## CaMn2Sb2 (P-3m1)
r2SCAN+rVV10 results
valence-band separation E_v1 − E_v2 within the VBM spin channel: 0.00 eV

## 2H-TaS2
r2SCAN+rVV10 results
valence-band separation E_v1 − E_v2 within the VBM spin channel: 0.00 eV

## rhombohedral Ag2ReCl6 (R-3)
r2SCAN+rVV10 results
valence-band separation E_v1 − E_v2 within the VBM spin channel: 0.14 eV

## orthorhombic Li3FeN2 (Ibam)
r2SCAN results
valence-band separation E_v1 − E_v2 within the VBM spin channel: 0.00 eV

## hexagonal CsGdTeSe (P63mc)
r2SCAN+rVV10 results
valence-band separation E_v1 − E_v2 within the VBM spin channel: 0.00 eV

## K4ScPu3Te8 (R-3m)
r2SCAN+rVV10 results
valence-band separation E_v1 − E_v2 within the VBM spin channel: 0.00 eV
energy distance to the opposite-spin VBM: 0.47 eV

## orthorhombic Na3IrO4 (Cmmm)
r2SCAN results
valence-band separation E_v1 − E_v2 within the VBM spin channel: 0.10 eV

## monoclinic Pb2VF8 (C2/m)
r2SCAN+U results
valence-band separation E_v1 − E_v2 within the VBM spin channel: 0.83 eV